[DFT-HSE06] ordered Hf0.5Zr0.5O2 (space group Cmmm), Sr_Zr defect: Sr–O nearest-neighbour bond length for charge +1 = 2.24 Å, magnitude of the Sr displacement from its lattice site for defect charge +1 = 0.45 Å, Sr–O nearest-neighbour bond length for charge -2 = 2.30 Å, magnitude of the Sr displacement from its lattice site for defect charge -2 = 0.00 Å
[DFT-r2SCAN] near-interface iron interstitial in SiO2/Si(001) model 2, 1.5 Å into Si, measured from interface 1, 4 O bonds (q = +2), 6 Si bonds (q = -2) (remark: one site in one model; shallow levels aren't counted; includes a wider rearrangement of the stack; the defect moves or rebonds away from this site; a charge may be bound only by the small cell): stable charge state at the Si VBM = 1 e, equilibrium defect charge for the Fermi level at EC of Si = 0.00 e